First-principles data

* Sc6Sn2SiTe3 in C2/m, at 1.5 GPa: GGA-PBEsol (remark: without LO-TO splitting) top zone-centre optical mode 314 cm⁻¹
* ordered Zn0.5Hg0.5Se in Cmmm: r²SCAN volume 27 Å³ per atom
* InAl3Zn2Zr2 in Fmmm: DFT-LDA (remark: doubtful: it includes the strain energy of another functional's geometry) E_form -0.4 eV/atom
* MoCr2Nb2Ta in Cmmm, under biaxial strain of -2.4% in the (010) plane: GGA-PBEsol volume 15 Å³ per atom
* InTlS in Cmcm: GGA-PBEsol E_form -0.3 eV/atom
* AgCaSeCl in R-3m, under biaxial strain of +3% in the (0001) plane: HSE06+D3 (remark: without LO-TO splitting) top zone-centre optical mode 244 cm⁻¹
* AgSn2 in R-3m: HSE mean density of states in a window of roughly ±0.2 eV centred on EF 0.492 states/eV per atom
* NiVTi2 in P4/mmm: HISS mean density of states in a window of roughly ±0.2 eV centred on EF 0.775 states/eV per atom, Fermi-surface average of vF 4.341 10⁵ m/s
* Cu2SnS3 in Imm2, -2% biaxial strain in the (001) plane: HISS (remark: doubtful) calculated min. direct gap 1.219 eV
* PdFe4Nb in F-43m: HISS volume 14 Å³ per atom
* SnRu2Mn in R-3m: CHGNet 0.3.0 (machine-learned potential) volume 15 Å³ per atom
* MgTe in Pmmn: WC calculated E_gap 2.2 eV [observed: MgTe (phase not stated): band gap = 3.5 eV (approximate)]